First-principles data

When a sheet of CrGaSe3 (Cmc2_1, orthorhombic) (1 layer) is calculated with rVV10, the ionization potential is 5.7 eV.
When a sheet of At2Cd (R-3m, rhombohedral) (2 layers) is calculated with rVV10, the ionization potential is 5.9 eV.